Simulation summary

| compound | symmetry | functional | density [g cm⁻³] | decomposition energy ΔEd (compound minus competing phases) [meV atom⁻¹] | cohesive energy (E_coh) [eV per atom] | electronic DOS g(EF) [per eV per atom] |
|---|---|---|---|---|---|---|
| TiAu2CuSe4 | P2_1/m | r2SCAN+rVV10 | 7.74 | 127 | 3.87 | 0.30 |